formula & space group & theory & total magnetic moment per atom [μ_B/atom] \\
\hline
Mn$_4$AuZnN$_2$ & Amm2 & r²SCAN & 0.00 \\